DFT results

Q: What does r²SCAN ΔSCF on r²SCAN+rVV10 geometries give for a Ti atom (in Cl3Ti; bonded to 3 Cl, and to 3 Rh of the surface) of the adsorbed product of the step TiCl4 → TiCl3* + Cl* on bare Rh(111) (coverage 1.01 per nm²) (remark: its lab check passed, but had no case like this; its calibration, in a metal, may not carry over; the product may have lower forms; less sure for a transition metal in a compound)?
A: The core-level Ti 2p3/2 binding energy (from the Fermi level, calibrated to one measured line) is 455.08 eV.